Computed values

## CH2CHCHCCH2 adsorbed on Mo(111)
detailed balance with unit sticking on rev-vdW-DF2 results
remark: this method missed its lab check on binding energies
log10 of the desorption rate constant in s⁻¹ (200 °C): -20.0
log10 of the desorption rate constant in s⁻¹ (300 °C): -13.2
log10 of the desorption rate constant in s⁻¹ (400 °C): -8.5

## N2O(ads) on Rh(111)
detailed balance with unit sticking on optB88-vdW//rev-vdW-DF2 results
remark: the same calculation in rev-vdW-DF2 missed its lab check on binding energies
log10 of the desorption rate constant in s⁻¹ (200 °C): 10.4
log10 of the desorption rate constant in s⁻¹ (300 °C): 11.4
log10 of the desorption rate constant in s⁻¹ (400 °C): 12.1

## RuO3(ads) on Ru(10-15)
detailed balance with unit sticking on optB88-vdW//rev-vdW-DF2 results
remark: the same calculation in rev-vdW-DF2 missed its lab check on binding energies
log10 of the desorption rate constant in s⁻¹ (200 °C): -48.1
log10 of the desorption rate constant in s⁻¹ (300 °C): -36.5
log10 of the desorption rate constant in s⁻¹ (400 °C): -28.4

## CH3OH/MoSi2(10-11) (hexagonal phase, Si termination)
detailed balance with unit sticking on r2SCAN+rVV10//rev-vdW-DF2 results
remark: the same calculation in rev-vdW-DF2 missed its lab check on binding energies
log10 of the desorption rate constant in s⁻¹ (200 °C): 9.3
log10 of the desorption rate constant in s⁻¹ (300 °C): 10.5
log10 of the desorption rate constant in s⁻¹ (400 °C): 11.3

## C2H6 adsorbed on Al-terminated γ-TiAl(110)
detailed balance with unit sticking on optB88-vdW//rev-vdW-DF2 results
remark: the same calculation in rev-vdW-DF2 missed its lab check on binding energies
log10 of the desorption rate constant in s⁻¹ (200 °C): 11.7
log10 of the desorption rate constant in s⁻¹ (300 °C): 11.9
log10 of the desorption rate constant in s⁻¹ (400 °C): 12.0